First-principles data

Rh4Sn3As in No. 6 / DFT (r2SCAN) / mean Rh Bader volume 18.1 Å3 / mean Sn Bader volume 17.8 Å3 / mean As Bader volume 16.8 Å3
C20H18N4 in No. 2 / r²SCAN+rVV10 / electron DOS mass m_de 4.0 mₑ / effective density of states in the conduction band at room temperature 2e+20 per cm³ / spacing of the two lowest CBs 0.16 eV / m_h 6.0 mₑ / density-of-states mass m_d* for holes 5.1 mₑ / effective density of states in the valence band at room temperature 2.9e+20 per cm³
La2Rh4Sn3As in No. 115 / DFT (r2SCAN) / zz component of the La electric-field-gradient tensor in its principal axis system -2.89 ×10²¹ V/m² / asymmetry parameter of the electric field gradient at La 0.18 / magnitude of e²qQ/h at the La site 14.4 MHz / maximum lanthanum nuclear quadrupole resonance (NQR) frequency 3.07 MHz / zz component of the As electric-field-gradient tensor in its principal axis system -7.87 ×10²¹ V/m² / asymmetry parameter of the electric field gradient at As 0.00
K5H4Cl in R-3m / hybrid DFT (HSE06) / theoretical minimum direct band gap 4.68 eV / theoretical SOC-corrected band gap 4.68 eV
Sr2La3CuFe4O15 in R-3m / hybrid DFT (HSE06) / theoretical band gap E_g 0.0 eV
LaYPd2 in No. 38 / DFT (r2SCAN) / G 24.4 GPa / Young modulus 66.3 GPa / Poisson coefficient 0.36 / mass density 7.64 g/cm³ / inverse volume compressibility 78.3 GPa / universal anisotropy index A^U 0.39
Zr9In2Sn in No. 123 / DFT (r2SCAN) / theoretical SOC-corrected band gap 0.00 eV
HfTa5 in No. 65 / DFT (r2SCAN) / theoretical SOC-corrected band gap 0.00 eV